DFT results

Calculations on a C atom (bonded to 2 H, C and S) of intact adsorbed BuSH on dried amorphous SiO2, with strained, exposed Si and 1.4 free OH per nm² (coverage 0.69 per nm²) with r²SCAN ΔSCF on r²SCAN+rVV10 geometries (remark: its lab check passed, but had no case like this; one small patch, and a learned potential made the glass; the surface is metastable, as it has a lower form) yield an E$_B$(C 1s) (adsorbate-free surface E$_{vac}$ = 0, calibrated to one experimental line) of 292.16 eV.